Calculated properties

bare W(110), reaction HfCp(NMe2)3 → Hf(C5H5)(NMe2)2* + NMe2* (HfCp(NMe2)3 = (cyclopentadienyl)tris(dimethylamido)hafnium) at a full inhibitor layer of ethanethiol (bound by EtSH → C2H5S* + ½ H2; 6.1 per nm²), less one molecule per cell,, 1.48 nm² cell
functional: rev-vdW-DF2//r2SCAN+rVV10
remark: not checked against measurements; from a constrained structure, not a true saddle; the inhibitors move aside, over an unknown barrier
transition-state energy (relative to the separated reactants): 3.07 eV
activation barrier (from the adsorbed state): 3.41 eV
shift of the transition-state energy by the inhibitor (inhibited less uninhibited surface, each at its best site): 5.45 eV

bare AlN(10-10), ordered monolayer of the thiol C8H18S (R-SH → RS* + H*, R = octyl, H* on a surface anion)
functional: optB88-vdW on rev-vdW-DF2 geometries
remark: this kind of calculation missed its lab check
packing density with the lowest energy per molecule (out of 2.59, 3.24 and 4.32): 3.24 molecules/nm²

a-SiO2 with a low mass density, reaction Si-O + H2O → Si-OH + H-O of one molecule with one Si-O bond, min. found across such bonds
functional: r2SCAN+rVV10
remark: this method missed its lab check on reaction energies; the glass is a bond-switching model
reaction energy (from the free gas and the empty glass, negative if favourable): -0.63 eV

neutral F atom interacting with a neutral Sc atom in vacuum, lowest-energy state found, zero impact parameter, as a function of c.m. collision energy
functional: scalar-relativistic MP2
remark: not checked against measurements
distance of closest approach (at 1 eV): 1.303 Å
distance of closest approach (at 3 eV): 1.262 Å
distance of closest approach (at 10 eV): 1.159 Å
distance of closest approach (at 30 eV): 0.988 Å
distance of closest approach (at 100 eV): 0.760 Å
distance of closest approach (at 300 eV): 0.572 Å

CH2NH2* → CHNH2* + H* on Ru(10-11)
functional: r2SCAN+rVV10//rev-vdW-DF2
remark: not checked against measurements
reaction energy (each species adsorbed separately): -0.39 eV

H_i in a-In-Ga-Zn-O (In:Ga:Zn = 1:2:1), sample-averaged, EF = CBM, ½H2 reference
functional: r2SCAN meta-GGA
remark: a learned potential made the glass; not checked against measurements
formation energy at the most stable site (charge +1): -1.07 eV
formation energy at the most stable site (charge -1, counting only the hydride at -1): 0.60 eV

gaseous MoMeF5, name: pentafluoro(methyl)molybdenum
functional: ωB97X-D3(BJ)
largest F-Mo-F angle: 141 degrees

gaseous PdBr2, name: palladium dibromide
functional: B2GP-PLYP-D3(BJ)//ωB97X-D3(BJ)
remark: not checked against measurements; spin-contaminated
vertical ionization energy: 10.12 eV

diamond cubic Si (Fd-3m), Cr on Si's site, charge -1, spin 3/2, about C3v symmetry, nucleus: Si with 3 Si at 2.32 Å and 1 Cr at 2.43 Å, 2.43 Å from the atom with the most spin
functional: DD-PBE0 on HSE06 geometries
remark: the isotropic part lacks core polarization
isotropic ²⁹Si hyperfine coupling a: 33.5 MHz
axial ²⁹Si hyperfine coupling b (A∥ = a + 2b): -0.37 MHz

rock-salt phase of SrO, stress-free, space group Fm-3m, pseudocubic axes a ≤ b ≤ c, single domain at 0 K and fixed strain
functional: r2SCAN+rVV10 with PBEsol's Born charges and ε∞
static permittivity along a: 17.0
static permittivity along b: 17.0
static permittivity along c: 17.0

zinc-blende GaAs (F-43m), O on As's site next to a vacancy of Ga, charge -1, spin 1/2, about Cs symmetry, nucleus: O with 3 Ga at 2.00 Å, part of the defect, 4.35 Å from the atom with the most spin
functional: PBEsol on HSE06 geometries
isotropic ¹⁷O hyperfine coupling a: -0.05 MHz
axial ¹⁷O hyperfine coupling b (A∥ = a + 2b): -0.40 MHz
quadrupole coupling eQVzz/h of ¹⁷O: 7.25 MHz
net spin on the atom (in its Voronoi cell): 0.003 electrons

amorphous GaZnO_x (Ga/Zn = 1/2), Zn atom (neighbours O at 1.96, 1.98, 1.99 and 2.20 Å; nearest metal Zn at 2.87 Å; 1.9 Å from the defect) at an O vacancy (charge +1; the missing O was bonded to 1 Ga and 2 Zn; nearest metals Ga at 1.7 Å, Zn at 1.9 Å, Zn at 2.3 Å, Ga at 3.0 Å and Ga at 3.5 Å)
functional: r2SCAN meta-GGA
remark: a learned potential made the glass; this form is never the stable one in HSE06
net s spin on the atom (in its PAW sphere): 0.020 electrons
net p spin on the atom (in its PAW sphere): 0.026 electrons
net d spin on the atom (in its PAW sphere): 0.012 electrons

gaseous BMeEt, name: ethyl(methyl)boron
functional: ωB97X-D3(BJ)
zero-point energy: 2.809 eV

Si0.5Ge0.5(100)-(2×1):H with one H per dimer atom, C atom (in C3H9Si; bonded to 3 H and Si; one of 3 alike) of the adsorbed product of the step Si-H* + SiMe3(NMe2) → Si-SiMe3* + HNMe2, coverage = 0.82/nm2
functional: HSE06 ΔSCF on r2SCAN+rVV10 geometries
remark: not checked against measurements; one random arrangement of the alloy; the product may have lower forms
core-level C 1s binding-energy shift (relative to C bonded to 3 H and Si in gaseous SiMe3(NMe2)): -0.97 eV

InGaZnO4 (amorphous, low density, 4.75 g/cm³), Ga atom (neighbours O at 1.81, 1.86, 1.86 and 1.88 Å; nearest metal Ga at 3.12 Å), pristine structure from quench run 1
functional: r2SCAN meta-GGA
remark: not checked against measurements; a learned potential made the glass
initial-state Ga 1s binding-energy shift (relative to its element's mean in the defect-free film): -0.03 eV

ligand-exchange intermediate for Nb(CH3)3Cl2(g) + AlH3(g) → NbH(CH3)3Cl(g) + AlH2Cl(g), singlet, both breaking and forming bonds present
functional: ωB97X-D3(BJ)
Nb-Cl distance (bond that the reaction breaks): 2.61 Å
Nb-Cl Mayer bond order (bond that the reaction breaks): 0.55
Al-H distance (bond that the reaction breaks): 1.66 Å
Al-H Mayer bond order (bond that the reaction breaks): 0.44
Nb-H distance (bond that the reaction forms): 1.87 Å
Nb-H Mayer bond order (bond that the reaction forms): 0.49

the gas-phase reaction ZrF2(OH)2 → ZrF2(OH) + OH
functional: PBE0-D3(BJ)
Zr-O distance to the leaving ligand in the reactant: 1.908 Å
total Wiberg-Mayer bond order to the leaving ligand: 1.03
relaxed force constant of the bond that breaks: 378 N/m
Bader charge on the leaving ligand in the reactant: -0.65 e
electronic dissociation energy to unrelaxed fragments: 553 kJ/mol

wurtzite GaN alloyed with Gd at 16.7% of the cation sites, unstressed, disorder represented by a single Ga40Gd8N48 quasirandom cell
functional: DFT (PBEsol)
remark: not checked against measurements
static permittivity perpendicular to c (at fixed strain): 11.42
static permittivity along c (at fixed strain): 13.36

SiH2OC(CH3)(CHC(CH3)(O)) adsorbed on Ni/Si-terminated NiSi(111)
functional: optB88-vdW//rev-vdW-DF2
remark: the same calculation in rev-vdW-DF2 missed its lab check
formation energy (against CH4(g), H2O(g), SiH4(g) and H2(g)): 2.34 eV

a-In–Ga–Zn–O with cation ratio In:Ga:Zn = 4:1:1, In atom (bonded to 5 O; 3.52 Å from the defect) at interstitial H (charge -1; as a hydroxyl; nearest metals In at 2.3 Å, Zn at 2.4 Å, In at 2.6 Å, In at 2.7 Å and In at 3.4 Å)
functional: r2SCAN meta-GGA
remark: such values missed their lab check, which had only other elements; a learned potential made the glass; it may ionize in a larger cell; metals trap two of the electrons, and in HSE06 such forms are almost never as stable as charge +1; includes a lasting rearrangement of the glass
quadrupole coupling C_Q of ¹¹⁵In: -104 MHz
field-gradient asymmetry η: 0.75

process IrO2Br(g) + e⁻ → IrO2(g) + Br⁺(g) + 2e⁻
functional: PBE0-D3(BJ)//ωB97X-D3(BJ)
remark: not checked against measurements
thermochemical threshold energy at 0 K: 14.80 eV

gas-phase dissociative ionization e⁻ + InMe(OSiMe3) → In(OSiMe3) + CH3⁺ + 2 e⁻
functional: B2GP-PLYP-D3(BJ)//ωB97X-D3(BJ)
remark: not checked against measurements
thermochemical threshold energy at 0 K: 10.23 eV

the gas-phase dissociative electron attachment e⁻ + ZnCl(hfac) → ZnCl⁻ + hfac, hfac: hexafluoroacetylacetonato
functional: B2GP-PLYP-D3(BJ)//ωB97X-D3(BJ)
remark: not checked against measurements
thermochemical threshold energy at 0 K: 2.34 eV

hexagonal germanium(IV) oxide, Ru_Ge defect
functional: G₀W₀@r2SCAN + r2SCAN relaxation energies
remark: less sure for a partly filled d or f shell; the host's gap may be too narrow; not converged with the cell's size; not checked against measurements
transition level above valence band (+1/0): 3.69 eV